First-principles data

At the PBEsol level, a gallium dopant on a platinum site in HfIrPtNi (space group Pmmm) (1/8 substitution) shows an energy of substitution of 0.17 eV.
At the PET-OMat-S (machine-learned potential) level, Ti<sub>3</sub>CuGa<sub>3</sub> (space group C2/m) shows a compression modulus of 116 GPa.
According to r2SCAN, the La<sub>3</sub>Ta<sub>2</sub>N<sub>6</sub>(101) surface (space group I4/mmm) (4.0 Å thick film) has a work function of 2.52 eV.
At the HSE06 level, the MgYAl(10-10) surface (space group P-62m) (6.3 Å thick film) (remark: doubtful: it includes the strain energy of another functional's geometry) shows a γ<sub>surf</sub> of 1.41 J/m².
According to PBEsol, a titanium dopant on a zirconium site in MgSc<sub>2</sub>Zr (space group P4/mmm) (1/8 substitution) has an energy of substitution of 0.30 eV.
According to LDA (VWN), a 2D sheet of AgSb<sub>2</sub>Te<sub>4</sub> (space group R-3m) (thickness of 2 layers) has a near-Fermi-level density of states (DOS, window half-width ≈ 0.2 eV) of 0.497 states/eV per atom.
At the r2SCAN level, Sc<sub>4</sub>Ir<sub>2</sub>CoNi (space group C2/m) shows a near-Fermi-level density of states (DOS, window half-width ≈ 0.4 eV) of 0.511 states/eV per atom.
At the HSE06 level, a thin film exposing the (110) face of Ti<sub>2</sub>NbRu<sub>3</sub> (approximately 9 Å thick, {110} in cubic notation, with aluminum replacing the outermost ruthenium) shows a near-Fermi-level density of states (DOS, window half-width ≈ 0.2 eV) of 0.323 states/eV per atom.
At the PBEsol level, the (100) surface of Cs2CaCl2I2 (space group I4/mmm) (5.4 Å film) shows a γ<sub>surf</sub> of 0.17 J/m².
According to HISS, a neutral palladium-on-selenium antisite in a sheet of palladium(II) selenite (40-atom simulation cell) has a calculated largest spacing between adjacent energy levels near the Fermi level of 1.997 eV and a calculated HOMO-LUMO energy gap ΔE<sub>HL</sub> of 1.997 eV.
According to r2SCAN, TaMoCuAl<sub>8</sub> (space group Cm) has a lattice parameter a of 9.300 Å, a unit-cell parameter b of 3.697 Å and a cell length c of 10.11 Å.
At the r2SCAN level, the Ti<sub>2</sub>RhN(11-20) surface (space group R-3m) (5.8 Å thick film) shows a work function of 3.50 eV.
According to PET-OMAD-S+D3(BJ) (machine-learned potential), a 2D sheet of ScBi<sub>2</sub>SbTe<sub>6</sub> (space group Pm) (1-layer) has a cleavage energy E<sub>cl</sub> of 0.70 J/m².
At the SOGGA level, the (100) surface of Mn2AlSi (space group I4/mmm) (3.7 Å film) shows a magnetic moment of 1.51 Bohr magnetons per atom.
According to HSE06, a neutral oxygen-site vacancy (site 1 of 3) in iron(II) sulphate (space group Pmn2<sub>1</sub>) (24-atom simulation cell) (remark: not the ground state) has a calculated largest spacing between adjacent energy levels near the Fermi level of 3.910 eV, a calculated HOMO-LUMO energy gap ΔE<sub>HL</sub> of 3.910 eV, a net spin magnetisation per cell of 16 μB and a largest local spin magnetic moment μ<sub>spin</sub> of 3.640 μB.
According to r2SCAN, a neutral cerium-site vacancy in CeIrSb (space group Pnma) (24-atom supercell, elemental reference states) has a formation energy of 3.84 eV.
According to r2SCAN, the Ba<sub>3</sub>Al<sub>2</sub>Ge<sub>2</sub>(100) surface (space group Immm) (4.3 Å thick film) has a near-Fermi-level density of states (DOS, window half-width ≈ 0.2 eV) of 1.164 states/eV per atom.
At the PBEsol level, the ZrPd<sub>2</sub>Si<sub>2</sub>(010) surface (space group Cmc2<sub>1</sub>) (22.4 Å thick film) shows a work function of 4.42 eV.
According to HSE06+D3(BJ), a sheet of V2Sn2S5Se3 (space group Cm) (1 layer) (remark: doubtful: the cells may be in different spin or electronic states, so their differences needn't come from the stated change) has a largest local spin magnetic moment μ<sub>spin</sub> of 1.327 μB.
According to HSE06+D3(BJ), an indium dopant on a hafnium site in Hf<sub>2</sub>ZrTiSe<sub>8</sub> (space group C2/m) (1/8 substitution) has a calculated largest spacing between adjacent energy levels near the Fermi level of 0.758 eV and a calculated HOMO-LUMO energy gap ΔE<sub>HL</sub> of 0.000 eV.
At the r2SCAN level, Fe<sub>12</sub>PtPd<sub>3</sub> (space group Im-3m) shows a near-Fermi-level density of states (DOS, window half-width ≈ 0.4 eV) of 0.876 states/eV per atom, a spin polarization P close to the Fermi level of -73.13 % and a largest local spin magnetic moment μ<sub>spin</sub> of 3.083 μB.
At the r2SCAN level, the SrGeOSe<sub>2</sub>(100) surface (space group P2<sub>1</sub>2<sub>1</sub>2<sub>1</sub>) (4.6 Å thick film) shows a calculated direct gap E<sub>g</sub>,dir of 2.794 eV. In experiments on bulk SrGeOSe2 (orthorhombic, P212121), the band gap is 3.16 eV.
According to PBEsol, SrPbZr<sub>3</sub>O<sub>8</sub> (space group Cm) has a volume per atom of 15.3 Å^3/atom.
According to GFN1-xTB (tight binding), TiS (space group P-6m2) has a near-Fermi-level density of states (DOS, window half-width ≈ 0.4 eV) of 2.756 states/eV per atom.